Calculated properties

Formula	Case	Method	Remark	Result
Si(111), with one H on each top Si atom	etch step H2O2(g) → H2O (near the surface, with no covalent bond to it) + O (on a further Si), with the surface's Si-Si parted, and Si-H formed (the first reaction of H2O2 near the Si-Si back bond of (*Si)3Si(OH)), 1.15 nm² cell	transition-state theory on HSE06-D3(BJ)//r2SCAN+rVV10	r2SCAN+rVV10 missed its lab check on barriers; another bond may react more easily	decadic logarithm of the barrier-crossing frequency per vacant site in s⁻¹ from the gas at 1 Torr and 25 °C -12.7; decadic logarithm of the barrier-crossing frequency per vacant site in s⁻¹ from the gas at 1 Torr and 250 °C -6.5; decadic logarithm of the barrier-crossing frequency per vacant site in s⁻¹ from the gas at 1 Torr and 600 °C -3.0; log10 of the rate constant in s⁻¹ for reaction from the adsorbed state at 25 °C -7.7; log10 of the rate constant in s⁻¹ for reaction from the adsorbed state at 250 °C 0.9; log10 of the rate constant in s⁻¹ for reaction from the adsorbed state at 600 °C 5.6
amorphous SiO2 with 4.1 F per nm²	ligand transfer F* + GaCl3 → Cl* + GaFCl2, which hands Cl to a top Si atom (originally bonded to 3 O and 1 F), 1.45 nm² cell	transition-state theory on HSE06-D3(BJ)//r2SCAN+rVV10	r2SCAN+rVV10 missed its lab check on barriers; one patch of a glass that a learned potential made; the products lie above the transition state; the surface is metastable, as it has a lower form	common logarithm of the reaction frequency per free site in s⁻¹ at 150 °C, gas supplied at 1 Torr -6.5; common logarithm of the reaction frequency per free site in s⁻¹ at 250 °C, gas supplied at 1 Torr -5.1; common logarithm of the reaction frequency per free site in s⁻¹ at 350 °C, gas supplied at 1 Torr -4.2; log10 of the rate constant (s⁻¹) from the adsorbed state at 150 °C -3.4; log10 of the rate constant (s⁻¹) from the adsorbed state at 250 °C -0.5; log10 of the rate constant (s⁻¹) from the adsorbed state at 350 °C 1.4
Ge(100)-(2×1) with H-Ge-Ge-H surface dimers	reaction Ge-H* + SiCl4 → Ge-Cl* + SiHCl3 (ligand's swap with surface hydrogen), 1.28 nm² cell	transition-state theory on HSE06-D3(BJ)//r2SCAN+rVV10	not checked against measurements	log10 of the number of barrier crossings per second per free site from the gas at 1 Torr, 100 °C -12.1; log10 of the number of barrier crossings per second per free site from the gas at 1 Torr, 200 °C -9.2; log10 of the number of barrier crossings per second per free site from the gas at 1 Torr, 300 °C -7.3; log10 of the number of barrier crossings per second per free site from the gas at 1 Torr, 400 °C -5.9; log10 of the rate constant in s⁻¹ from the adsorbed state at 100 °C -7.2; log10 of the rate constant in s⁻¹ from the adsorbed state at 200 °C -3.1